Calculated properties

- (101̄1) ilmenite-type MnNaCl₃ surface, 10.8 Å film: PBEsol+DMFT largest lasting moment of a d shell in the paramagnet 4.880 μB, largest instantaneous moment of a d shell 4.892 μB
- cubic Laves phase LaAl2 (Fd-3m), Ga substituting for Al, 1 in 16: HSE03 density of states within about 0.4 eV of the Fermi level 0.497 states/eV per atom
- (110) AuMgSb surface (F4̄3m, #216), 6.8 Å film: DFT-PBEsol work function 4.37 eV
- (100) Cu₂AgNi surface (I4/mmm, #139), 5.6 Å film: DFT (LDA) (remark: doubtful) work function 4.98 eV
- ZrHfS₂Se₂ (P2/m, #10), neutral Hf vacancy (next to 2 S and 4 Se), 24-atom cell, from the pure elements: HSE06+D3(BJ) (remark: doubtful: it includes the strain energy of another functional's geometry) formation energy 7.96 eV
- CoS2Cl2 (C2/m): LDA+U hole mass (harmonic mean over directions) 0.903 m_e
- (0001) In₂Hf₆N surface (P3̄m1, #164), 10.2 Å film: DFT-HSE06 density of states within about 0.2 eV of the Fermi level 0.773 states/eV per atom
- Mo₂Zn₃O₉ (P2₁/m, #11), vanadium incorporated on the Mo sublattice (site 1 of 2), 1 in 4: DFT-PBEsol net spin moment of the cell 0.968 μB, largest spin moment on one atom 0.153 μB
- AlGaIr₄Fe₂ (P4/mmm, #123), neutral Fe-on-Al antisite defect, 32-atom cell: DFT-PBEsol density of states within about 0.4 eV of the Fermi level 0.733 states/eV per atom, spin polarisation near the Fermi level -47.37 %, net spin moment of the cell 37.16 μB, largest spin moment on one atom 3.142 μB
- Zr2Pt2AlBi (I-42d): HISS+SOC electron effective mass 0.68 m_e
- In₂AgPSe₂ (I4̄m2, #119): DFT-r2SCAN volume 27.3 Å³/atom
- (001) CoRh₂Ir₈ surface (C2/m, #12), 5.8 Å film: DFT-HSE06 (remark: doubtful: it includes the strain energy of another functional's geometry) surface energy 3.04 J/m2
- (100) InPtRhSc surface (I4̄m2, #119), 12.8 Å film: DFT-r2SCAN work function 4.01 eV
- Co₄Fe₂CGe₂, film with its surfaces parallel to the (101) planes, about 12 Å thick ({111} on the underlying cubic axes): DFT-HSE06 calculated band gap 0.00 eV
- W₂N₃, 2D sheet: DFT-HSE06 density of states within about 0.4 eV of the Fermi level 0.265 states/eV per atom
- Zn2SSe (Pmn21): DFT-PBEsol volume 20.8 Å³/atom
- anatase TiO₂, Gd incorporated on the Ti sublattice, 1 in 10: DFT-r2SCAN net spin moment of the cell 6 μB, largest spin moment on one atom 6.724 μB
- VTiO₄ (P2₁/m, #11): TASK largest spin moment on one atom 1.099 μB
- (101̄0) MnSc₆As₂ surface (P6̄2m, #189), 18.7 Å film: DFT-r2SCAN density of states within about 0.2 eV of the Fermi level 0.732 states/eV per atom
- (101) PtRh₄ surface (I4/m, #87), 9.7 Å film: vdW-DF3-opt1 (remark: doubtful: it includes the strain energy of another functional's geometry) surface energy 2.80 J/m2
- (100) ZnAgAsO₄ surface (I4̄, #82), 5.0 Å film: DFT-r2SCAN surface energy 0.54 J/m2
- Ga₂Pt₉Ta (P4/mmm, #123): SG4 density of states within about 0.4 eV of the Fermi level 0.416 states/eV per atom
- (100) HgNaPS₄ surface (I4̄, #82), 12.7 Å film: HISS (remark: doubtful: it includes the strain energy of another functional's geometry) surface energy 0.09 J/m2
- Au3Ag7 (C2/m), (100) surface, 7.9 Å film: v2-sregTM density of states within about 0.2 eV of the Fermi level 0.297 states/eV per atom